Relaxed structures from a DFT study of Si on As's site at the Ga core of the Lomer edge dislocation in GaAs (F-43m)

They can include metastable forms and reference structures, such as a clean host or a free molecule. Learned potentials proposed many of the starting structures, and made any amorphous part.

The defect in the dipole's cell (As279Ga280Si, charge -1), relaxed in r2SCAN:
560
Lattice="19.9079 -20.1493 -2.0116 19.9108 20.1493 1.9971 0 0 16.0337" pbc="T T T"
Ga 19.949 -18.005 -0.007
As 22.042 -16.566 -0.008
As 18.073 -16.513 -0.007
Ga 24.428 -12.282 -0.009
Ga 20.436 -12.249 -0.008
Ga 16.543 -12.145 -0.003
Ga 12.628 -11.975 -0.004
As 26.509 -10.883 -0.01
As 18.529 -10.755 -0.007
As 22.45 -10.811 -0.009
As 10.615 -10.67 -0.007
As 14.64 -10.683 -0.002
Ga 8.649 -6.675 -0.015
Ga 12.581 -6.673 -0.017
Ga 16.486 -6.563 -0.009
Ga 20.36 -6.474 -0.009
Ga 24.374 -6.468 -0.01
Ga 28.467 -6.377 -0.011
Ga 32.583 -6.378 -0.012
As 10.614 -5.338 -0.012
As 6.737 -5.224 -0.009
As 14.494 -5.224 -0.012
As 18.348 -5.038 -0.009
As 22.314 -5.028 -0.009
As 26.355 -4.975 -0.01
As 34.696 -4.975 -0.012
As 30.525 -4.854 -0.011
Ga 9.399 -1.236 -0.004
Ga 11.832 -1.237 -0.004
Ga 5.558 -0.825 -0.004
Ga 15.672 -0.825 -0.01
Ga 1.544 -0.744 -0.001
Ga 19.688 -0.744 -0.008
Ga 23.726 -0.699 -0.009
Ga 37.325 -0.698 -0.014
Ga 27.818 -0.62 -0.01
Ga 33.234 -0.619 -0.012
As 19.556 -19.407 1.997
Ga 18.29 -15.098 1.998
Ga 22.255 -15.142 1.996
As 20.326 -13.673 1.997
As 24.342 -13.734 1.995
As 16.476 -13.523 2
Ga 18.523 -9.359 1.997
Ga 22.449 -9.365 1.995
Ga 26.497 -9.393 1.994
Ga 10.615 -9.33 1.999
Ga 14.619 -9.331 1.997
As 8.608 -8.012 1.998
As 12.621 -8.011 1.995
As 16.573 -7.932 1.997
As 20.465 -7.899 1.996
As 24.461 -7.928 1.994
As 28.51 -7.875 1.994
Ga 10.615 -4.036 1.998
Ga 6.852 -3.868 1.996
Ga 14.38 -3.868 1.994
Ga 18.153 -3.626 1.995
Ga 22.125 -3.596 1.995
Ga 26.219 -3.519 1.994
Ga 34.833 -3.519 1.992
Ga 30.526 -3.36 1.993
As 8.794 -2.51 2.001
As 12.437 -2.512 2.001
As 5.127 -2.216 2.002
As 16.104 -2.216 1.996
As 20.044 -2.15 1.996
As 24.056 -2.119 1.995
As 36.995 -2.119 1.99
As 28.222 -2.023 1.994
As 32.829 -2.024 1.992
Ga 8.178 1.912 2.003
Ga 13.054 1.912 1.999
Ga 4.052 2.097 2.004
Ga 17.18 2.097 1.996
Ga 21.192 2.144 1.996
Ga 25.13 2.206 1.996
Ga 35.922 2.206 1.99
Ga 28.793 2.683 1.994
Ga 32.259 2.682 1.992
As 10.616 3.108 2.001
As 6.236 3.471 2.004
As 14.996 3.47 2
As 19.098 3.583 1.998
As 23.068 3.635 1.997
As 26.77 3.932 1.994
As 34.281 3.932 1.991
As 30.526 4.278 1.992
Ga 8.598 7.718 2.001
Ga 12.635 7.718 2
Ga 16.714 7.867 1.998
Ga 20.706 7.9 1.998
Ga 24.597 8.004 1.999
Ga 28.514 8.174 1.995
As 10.617 9.243 2
As 14.632 9.266 1.999
As 18.691 9.338 1.998
As 22.612 9.395 1.996
As 26.5 9.464 2
Ga 24.656 13.587 1.992
Ga 16.769 13.681 1.999
Ga 20.781 13.675 1.997
As 18.828 15.121 1.997
As 22.793 15.111 1.995
Ga 19.95 -18.007 4.001
As 22.043 -16.567 4
As 18.074 -16.516 4.001
Ga 24.427 -12.282 4
Ga 20.435 -12.249 4.001
Ga 16.541 -12.141 4.002
Ga 12.629 -11.977 4.004
As 26.509 -10.883 3.999
As 18.528 -10.754 4.002
As 22.449 -10.811 4
As 10.615 -10.672 4.004
As 14.636 -10.677 4.003
Ga 8.638 -6.678 4.006
Ga 12.593 -6.677 4.003
Ga 16.49 -6.565 4.002
Ga 20.36 -6.475 4
Ga 24.374 -6.468 3.999
Ga 28.467 -6.377 3.998
Ga 32.584 -6.378 3.997
As 10.615 -5.358 4.005
As 6.732 -5.223 4.005
As 14.499 -5.224 4.003
As 18.349 -5.038 4.001
As 22.314 -5.028 4
As 26.355 -4.975 3.998
As 34.696 -4.975 3.996
As 30.525 -4.854 3.997
Ga 9.399 -1.24 4.004
Ga 11.833 -1.24 4.004
Ga 5.557 -0.826 4.007
Ga 15.674 -0.825 4.002
Ga 1.544 -0.745 4.008
Ga 19.688 -0.745 4.001
Ga 23.726 -0.699 4
Ga 37.326 -0.699 3.995
Ga 27.818 -0.621 3.998
Ga 33.234 -0.62 3.996
As 7.75 0.531 4.007
As 13.48 0.531 4.002
As 3.679 0.692 4.008
As 17.552 0.693 4.001
As 21.584 0.742 4
As 25.621 0.815 4
As 35.43 0.816 3.994
As 29.282 1.343 3.997
As 31.769 1.343 3.996
Ga 10.616 4.633 4.005
Ga 6.398 4.913 4.007
Ga 14.835 4.913 4.003
Ga 18.886 5.007 4.002
Ga 22.851 5.05 4.002
Ga 26.681 5.306 3.999
Ga 34.371 5.306 3.997
Ga 30.526 5.578 3.998
As 8.58 6.215 4.005
As 12.653 6.214 4.004
As 16.798 6.415 4.003
As 20.815 6.475 4.002
As 24.664 6.626 4.002
As 28.517 6.836 3.998
As 32.535 6.837 3.996
Ga 10.617 10.747 4.005
Ga 14.645 10.756 4.004
Ga 18.693 10.784 4.003
Ga 22.619 10.79 4
Ga 26.522 10.817 3.999
As 16.681 12.22 4.003
As 24.569 12.217 3.998
As 12.631 12.274 4.004
As 20.676 12.25 4.001
Ga 22.989 16.523 4
Ga 19.017 16.553 4.002
As 21.098 17.999 4.001
As 19.556 -19.407 6.006
Ga 18.291 -15.098 6.004
Ga 22.256 -15.143 6.004
As 20.327 -13.674 6.004
As 24.344 -13.736 6.003
As 16.477 -13.523 6.004
Ga 18.523 -9.359 6.006
Ga 22.449 -9.365 6.004
Ga 26.497 -9.393 6.003
Ga 10.615 -9.33 6.01
Ga 14.619 -9.332 6.008
As 8.609 -8.012 6.014
As 12.621 -8.012 6.011
As 16.573 -7.932 6.008
As 20.466 -7.899 6.005
As 24.461 -7.928 6.003
As 28.51 -7.875 6.002
Ga 10.616 -4.036 6.013
Ga 6.852 -3.868 6.014
Ga 14.38 -3.868 6.012
Ga 18.153 -3.626 6.006
Ga 22.125 -3.596 6.004
Ga 26.219 -3.519 6.003
Ga 34.833 -3.52 6.001
Ga 30.526 -3.36 6.002
As 8.794 -2.51 6.007
As 12.438 -2.511 6.007
As 5.127 -2.216 6.012
As 16.104 -2.215 6.007
As 20.044 -2.15 6.005
As 24.056 -2.119 6.004
As 36.995 -2.119 5.999
As 28.222 -2.023 6.003
As 32.829 -2.024 6.001
Ga 8.178 1.911 6.011
Ga 13.054 1.912 6.006
Ga 4.053 2.096 6.013
Ga 17.18 2.096 6.005
Ga 21.191 2.142 6.005
Ga 25.129 2.204 6.005
Ga 35.923 2.205 5.999
Ga 28.792 2.681 6.002
Ga 32.259 2.68 6.001
As 10.616 3.108 6.008
As 6.236 3.47 6.009
As 14.996 3.47 6.005
As 19.098 3.582 6.006
As 23.067 3.632 6.005
As 26.77 3.93 6.003
As 34.282 3.93 6
As 30.526 4.276 6.002
Ga 8.598 7.718 6.01
Ga 12.635 7.718 6.009
Ga 16.714 7.867 6.007
Ga 20.707 7.9 6.006
Ga 24.601 8.008 6.004
Ga 28.513 8.172 6.003
As 10.617 9.243 6.009
As 14.632 9.266 6.008
As 18.692 9.338 6.007
As 22.613 9.396 6.004
As 26.505 9.471 6.004
Ga 24.652 13.584 6.004
Ga 16.769 13.681 6.008
Ga 20.781 13.674 6.006
As 18.828 15.122 6.006
As 22.792 15.111 6.005
Ga 19.95 -18.005 8.01
As 22.043 -16.567 8.009
As 18.073 -16.514 8.009
Ga 24.428 -12.283 8.008
Ga 20.436 -12.249 8.009
Ga 16.543 -12.145 8.008
Ga 12.628 -11.975 8.011
As 26.509 -10.884 8.007
As 18.53 -10.755 8.01
As 22.451 -10.811 8.008
As 10.615 -10.67 8.015
As 14.641 -10.683 8.008
Ga 8.65 -6.675 8.026
Ga 12.581 -6.673 8.023
Ga 16.486 -6.563 8.014
Ga 20.36 -6.474 8.009
Ga 24.374 -6.468 8.007
Ga 28.468 -6.377 8.006
Ga 32.583 -6.378 8.005
As 10.615 -5.338 8.023
As 6.737 -5.224 8.019
As 14.494 -5.224 8.017
As 18.348 -5.038 8.01
As 22.314 -5.028 8.009
As 26.355 -4.975 8.007
As 34.696 -4.975 8.005
As 30.525 -4.854 8.006
Ga 9.399 -1.237 8.012
Ga 11.833 -1.236 8.011
Ga 5.558 -0.826 8.019
Ga 15.672 -0.825 8.013
Ga 1.544 -0.744 8.017
Ga 19.688 -0.744 8.01
Ga 23.726 -0.699 8.008
Ga 37.326 -0.699 8.004
Ga 27.818 -0.621 8.007
Ga 33.234 -0.62 8.005
As 7.75 0.532 8.012
As 13.481 0.533 8.007
As 3.68 0.692 8.017
As 17.552 0.692 8.009
As 21.584 0.742 8.009
As 25.621 0.815 8.009
As 35.431 0.816 8.003
As 29.281 1.343 8.007
As 31.769 1.343 8.006
Ga 10.616 4.63 8.014
Ga 6.399 4.909 8.015
Ga 14.834 4.909 8.011
Ga 18.886 5.007 8.01
Ga 22.851 5.05 8.008
Ga 26.681 5.306 8.007
Ga 34.371 5.306 8.004
Ga 30.526 5.578 8.005
As 8.58 6.213 8.014
As 12.652 6.213 8.012
As 16.797 6.413 8.011
As 20.814 6.475 8.01
As 24.664 6.626 8.006
As 28.516 6.836 8.007
As 32.535 6.837 8.005
Ga 10.617 10.747 8.013
Ga 14.645 10.756 8.012
Ga 18.693 10.784 8.011
Ga 22.618 10.79 8.009
Ga 26.522 10.817 8.009
As 16.681 12.22 8.012
As 24.569 12.217 8.009
As 12.631 12.274 8.013
As 20.676 12.25 8.01
Ga 22.989 16.523 8.011
Ga 19.017 16.553 8.011
As 21.098 17.999 8.01
As 19.556 -19.407 10.014
Ga 18.289 -15.096 10.014
Ga 22.255 -15.142 10.013
As 20.327 -13.673 10.013
As 24.344 -13.737 10.012
As 16.476 -13.519 10.015
Ga 18.524 -9.359 10.014
Ga 22.45 -9.365 10.012
Ga 26.498 -9.393 10.011
Ga 10.615 -9.313 10.015
Ga 14.619 -9.333 10.009
As 8.597 -8.015 10.027
As 12.632 -8.013 10.025
As 16.574 -7.934 10.016
As 20.467 -7.899 10.013
As 24.462 -7.929 10.011
As 28.511 -7.875 10.011
Ga 6.863 -3.866 10.03
Ga 14.369 -3.865 10.028
Ga 18.152 -3.625 10.015
Ga 22.126 -3.595 10.013
Ga 26.219 -3.519 10.011
Ga 34.833 -3.519 10.009
Ga 30.526 -3.359 10.01
As 8.805 -2.511 10.004
As 12.427 -2.51 10.004
As 5.13 -2.219 10.021
As 16.101 -2.218 10.015
As 20.044 -2.15 10.014
As 24.056 -2.119 10.012
As 36.995 -2.119 10.008
As 28.222 -2.023 10.011
As 32.829 -2.023 10.009
Ga 8.18 1.904 10.021
Ga 13.053 1.905 10.017
Ga 4.053 2.095 10.021
Ga 17.179 2.096 10.014
Ga 21.191 2.144 10.013
Ga 25.129 2.206 10.013
Ga 35.923 2.206 10.007
Ga 28.793 2.683 10.011
Ga 32.259 2.682 10.009
As 10.616 3.106 10.017
As 6.238 3.467 10.019
As 14.994 3.467 10.015
As 19.098 3.583 10.014
As 23.068 3.635 10.014
As 26.77 3.932 10.012
As 34.281 3.932 10.009
As 30.526 4.278 10.011
Ga 8.599 7.717 10.018
Ga 12.635 7.717 10.017
Ga 16.713 7.866 10.015
Ga 20.705 7.9 10.014
Ga 24.598 8.004 10.009
Ga 28.513 8.174 10.01
As 10.617 9.243 10.017
As 14.632 9.265 10.016
As 18.691 9.337 10.015
As 22.612 9.395 10.013
As 26.501 9.465 10.009
Ga 24.656 13.586 10.015
Ga 16.769 13.681 10.016
Ga 20.781 13.675 10.015
As 18.828 15.122 10.015
As 22.793 15.111 10.015
Ga 10.618 -4.066 10.084
Ga 19.949 -18.005 12.018
As 22.043 -16.566 12.017
As 18.073 -16.513 12.018
Ga 24.428 -12.283 12.016
Ga 20.435 -12.248 12.017
Ga 16.539 -12.139 12.019
Ga 12.626 -11.969 12.02
As 26.509 -10.884 12.015
As 18.528 -10.754 12.019
As 22.45 -10.811 12.016
As 10.615 -10.661 12.021
As 14.637 -10.675 12.019
Ga 8.697 -6.641 12.023
Ga 12.533 -6.639 12.02
Ga 16.491 -6.559 12.019
Ga 20.365 -6.474 12.017
Ga 24.376 -6.467 12.015
Ga 28.468 -6.377 12.014
Ga 32.583 -6.377 12.014
Si 10.614 -5.357 12.022
As 6.736 -5.241 12.022
As 14.494 -5.242 12.019
As 18.355 -5.039 12.018
As 22.318 -5.028 12.017
As 26.356 -4.975 12.015
As 34.694 -4.975 12.013
As 30.525 -4.854 12.014
Ga 9.398 -1.254 12.02
Ga 11.832 -1.254 12.02
Ga 5.559 -0.826 12.024
Ga 15.671 -0.826 12.018
Ga 1.544 -0.744 12.025
Ga 19.687 -0.744 12.018
Ga 23.726 -0.699 12.017
Ga 37.326 -0.698 12.012
Ga 27.817 -0.62 12.015
Ga 33.234 -0.619 12.013
As 7.754 0.524 12.024
As 13.476 0.524 12.019
As 3.68 0.691 12.025
As 17.551 0.692 12.018
As 21.584 0.742 12.017
As 25.621 0.816 12.017
As 35.431 0.817 12.011
As 29.282 1.344 12.015
As 31.769 1.344 12.014
Ga 10.616 4.629 12.021
Ga 6.399 4.909 12.023
Ga 14.833 4.908 12.02
Ga 18.886 5.007 12.018
Ga 22.852 5.053 12.018
Ga 26.682 5.309 12.016
Ga 34.37 5.309 12.013
Ga 30.526 5.582 12.014
As 8.58 6.213 12.022
As 12.652 6.213 12.021
As 16.797 6.412 12.019
As 20.814 6.476 12.018
As 24.665 6.63 12.016
As 28.517 6.84 12.016
As 32.535 6.84 12.014
Ga 10.617 10.747 12.021
Ga 14.644 10.756 12.02
Ga 18.692 10.783 12.019
Ga 22.617 10.791 12.017
Ga 26.522 10.815 12.011
As 16.68 12.22 12.02
As 20.674 12.25 12.019
As 24.567 12.215 12.017
As 12.631 12.274 12.021
Ga 22.991 16.524 12.02
Ga 19.017 16.554 12.02
As 21.099 17.999 12.018
As 19.556 -19.406 14.022
Ga 18.289 -15.096 14.022
Ga 22.255 -15.142 14.021
As 20.326 -13.673 14.021
As 24.344 -13.736 14.02
As 16.475 -13.519 14.024
Ga 18.523 -9.358 14.023
Ga 22.45 -9.365 14.02
Ga 26.498 -9.393 14.019
Ga 10.614 -9.313 14.026
Ga 14.619 -9.334 14.03
As 8.596 -8.015 14.018
As 12.632 -8.014 14.015
As 16.573 -7.934 14.022
As 20.467 -7.899 14.021
As 24.462 -7.928 14.019
As 28.511 -7.875 14.019
Ga 10.615 -4.067 13.96
Ga 6.862 -3.865 14.013
Ga 14.368 -3.866 14.01
Ga 18.151 -3.624 14.02
Ga 22.126 -3.595 14.02
Ga 26.219 -3.519 14.019
Ga 34.833 -3.519 14.017
Ga 30.526 -3.359 14.018
As 8.805 -2.51 14.037
As 12.425 -2.512 14.037
As 5.13 -2.218 14.028
As 16.101 -2.218 14.022
As 20.044 -2.15 14.022
As 24.056 -2.118 14.021
As 36.994 -2.118 14.016
As 28.222 -2.023 14.019
As 32.829 -2.023 14.018
Ga 8.179 1.905 14.026
Ga 13.053 1.905 14.022
Ga 4.053 2.096 14.029
Ga 17.18 2.096 14.022
Ga 21.191 2.144 14.021
Ga 25.13 2.206 14.021
Ga 35.922 2.207 14.016
Ga 28.793 2.683 14.019
Ga 32.259 2.683 14.018
As 10.616 3.106 14.026
As 6.238 3.467 14.028
As 14.994 3.467 14.024
As 19.098 3.583 14.023
As 23.068 3.635 14.022
As 26.77 3.933 14.02
As 34.281 3.933 14.017
As 30.526 4.279 14.018
Ga 8.599 7.717 14.026
Ga 12.635 7.717 14.025
Ga 16.714 7.866 14.023
Ga 20.707 7.9 14.022
Ga 24.602 8.009 14.021
Ga 28.515 8.18 14.019
As 10.617 9.243 14.026
As 14.632 9.265 14.024
As 18.691 9.337 14.023
As 22.613 9.396 14.021
As 26.503 9.473 14.021
Ga 24.652 13.589 14.021
Ga 16.767 13.682 14.024
Ga 20.777 13.675 14.023
As 18.824 15.122 14.023
As 22.787 15.11 14.022
As 7.75 0.533 16.035
As 13.481 0.533 16.031
As 3.679 0.692 16.034
As 17.552 0.692 16.026
As 21.584 0.743 16.026
As 25.621 0.816 16.025
As 35.43 0.817 16.02
As 29.282 1.344 16.023
As 31.769 1.344 16.022
Ga 10.616 4.631 16.029
Ga 6.399 4.91 16.031
Ga 14.834 4.909 16.028
Ga 18.886 5.007 16.027
Ga 22.852 5.053 16.026
Ga 26.682 5.309 16.024
Ga 34.37 5.309 16.021
Ga 30.526 5.581 16.022
As 8.58 6.214 16.03
As 12.652 6.213 16.029
As 16.797 6.413 16.028
As 20.815 6.476 16.027
As 24.665 6.63 16.025
As 28.517 6.84 16.023
As 32.535 6.84 16.021
Ga 10.617 10.747 16.03
Ga 14.644 10.756 16.029
Ga 18.692 10.784 16.028
Ga 22.618 10.791 16.026
Ga 26.521 10.814 16.032
As 16.68 12.22 16.028
As 20.674 12.25 16.026
As 24.567 12.215 16.024
As 12.631 12.274 16.029
Ga 22.991 16.524 16.025
Ga 19.017 16.554 16.027
As 21.098 17.999 16.026
